1. Pd-site Cu in amorphous Pd80Si20, arithmetic mean over sites: PBEsol on r2SCAN geometries (remark: the same calculation in r2SCAN missed its lab check; a learned potential made the glass; some hops differ from the host atom's; sites were chosen for an easy hop of the host's atom) vacancy-hop activation energy relative to Pd self-diffusion (migration barrier difference minus binding energy) 0.06 eV
2. Pd-site Pb in amorphous Pd78Cu6Si16, arithmetic mean over sites: RPBE on r2SCAN geometries (remark: the same calculation in r2SCAN missed its lab check; a learned potential made the glass; only 1 site gave a value; sites were chosen for an easy hop of the host's atom) vacancy-hop activation energy relative to Pd self-diffusion (migration barrier difference minus binding energy) -0.23 eV
3. Pd-site Pt in amorphous Pd78Cu6Si16, arithmetic mean over sites: r²SCAN (remark: this method missed its lab check; a learned potential made the glass; some hops end in hardly any well; sites were chosen for an easy hop of the host's atom) vacancy-hop activation energy relative to Pd self-diffusion (migration barrier difference minus binding energy) 0.11 eV
4. Bi on Pd's site in amorphous Pd78Cu6Si16, mean over sites: RPBE on r2SCAN geometries (remark: the same calculation in r2SCAN missed its lab check; a learned potential made the glass; only 1 site gave a value; sites were chosen for an easy hop of the host's atom) vacancy-hop activation energy relative to Pd self-diffusion (migration barrier difference minus binding energy) -0.12 eV